Calculated properties

When tetragonal Sc4In3N7 (No. 139) (ε_biax = +1% in the (001) plane, all other strains zero) is calculated with GGA-PBEsol, the electron band mass is 0.30 m₀.

When orthorhombic PbCO3 (No. 59) (external pressure of 2 GPa) is calculated with revTPSS, the electron band mass is 1.31 m₀.

We ran optB88-vdW on orthorhombic SnSi2O6 (No. 21) (external pressure of 5 GPa) and found that its electron band mass is 0.66 m₀.

We ran r2SCAN+D3(BJ) on triclinic C18H16N2O4 (No. 2) (remark: doubtful) and found that its electron band mass is 2.98 m₀.

When trigonal CaB2O3F2 (No. 157) (at the lattice parameters of SrB2O3F2) is calculated with EV93 (remark: doubtful), the electron band mass is 4.04 m₀.

When Be2HgZnTeSe3 (Cm) (+1.6% biaxial strain in the (001) plane, other dimensions held) is calculated with r²SCAN, the electron band mass is 0.14 m₀.

We ran r2SCAN+D3(BJ)-ATM on tetragonal BaSr2AlO4F (No. 140) (ε_biax = -2.4% in the (110) plane, all other strains zero) and found that its electron band mass is 1.11 m₀.

We ran GGA-PBEsol on tetragonal K3In2Br5 (No. 139) ((100) in-plane biaxial strain of -1.2%) and found that its electron band mass is 0.32 m₀.

When monoclinic NiPS3 (No. 12) (+3% strain along [100], no Poisson relaxation) is calculated with rev-vdW-DF2, the electron band mass is 1.29 m₀.

We ran GGA-PBEsol on tetragonal LiSr2AuO4 (No. 123) (ε_biax = +2% in the (001) plane, all other strains zero) and found that its electron band mass is 0.99 m₀.

We ran HLE17 on thortveitite (Sc2Si2O7) (external pressure of 2.5 GPa) and found that its electron band mass is 2.87 m₀.

When C38H40Cl6N6O2S2 (P-1) (at 2 GPa) is calculated with AM05 (remark: doubtful), the electron band mass is 0.93 m₀.

When orthorhombic YTaIr2Sb2 (No. 31) is calculated with BLYP, the electron band mass is 0.70 m₀.

We ran r2SCAN+rVV10 on lithium niobate-type MgTiO3 (remark: doubtful) and found that its electron band mass is 1.85 m₀.

When monoclinic Pb3ZnSSe3 (No. 8) is calculated with HISS, the electron band mass is 0.38 m₀.

We ran r²SCAN on YAB (YAl3B4O12) (No. 155) (external pressure of 4 GPa) (remark: doubtful) and found that its electron band mass is 2.46 m₀.

When orthorhombic C5H5BrClN (No. 29) (external pressure of 1.5 GPa) is calculated with r2SCAN+D3(BJ), the electron band mass is 2.76 m₀.

When rhombohedral MgZn3S4 (No. 160) is calculated with GGA-PBEsol, the electron band mass is 0.18 m₀.

When C6H4ClNO (P21) (-1% biaxial strain in the (100) plane) is calculated with rev-vdW-DF2 (remark: doubtful), the electron band mass is 3.47 m₀.

When rhombohedral Cd2InSbO6 (No. 146) is calculated with revTPSS, the electron band mass is 0.15 m₀.

We ran GFN1-xTB (tight binding) on GeSi7 (Cm) (+1.6% biaxial strain in the (010) plane) (remark: doubtful) and found that its electron band mass is 0.34 m₀.

When pyrochlore La2Sn2O7 (uniaxial [001] strain of -2%) is calculated with WC, the electron band mass is 0.32 m₀.

We ran r2SCAN+rVV10 on rhombohedral RbK2Cu3P2 (No. 166) (uniaxial [11-20] strain of +0.75%) (remark: doubtful) and found that its electron band mass is 0.39 m₀.

When monoclinic SrO6Br2 (No. 15) is calculated with TPSS (remark: doubtful), the electron band mass is 1.33 m₀.

When Sc2GeO4 (R-3m) (at 1.5 GPa) is calculated with GGA-PBEsol, the electron band mass is 0.59 m₀.

When trigonal Pb5CdSe3Te3 (No. 156) ((11-20) in-plane biaxial strain of -3%) is calculated with r²SCAN (remark: doubtful), the electron band mass is 0.20 m₀.

When monoclinic SnBi4S7 (No. 8) is calculated with r²SCAN, the electron band mass is 0.28 m₀.

When monoclinic Cs3KAg2As2 (No. 6) is calculated with GGA-PBEsol (remark: doubtful), the electron band mass is 0.40 m₀.

We ran SCAN on monoclinic MgWO4 (uniaxial [010] strain of -1%) and found that its electron band mass is 2.42 m₀.

When trigonal Ca6SO2I6 (No. 162) is calculated with rVV10, the electron band mass is 0.76 m₀.

We ran HSE on cubic Rb2LiPF6 (No. 225) (remark: doubtful) and found that its electron band mass is 1.41 m₀.

We ran GGA-PBEsol on trigonal Cd4S3Se (No. 156) and found that its electron band mass is 0.10 m₀.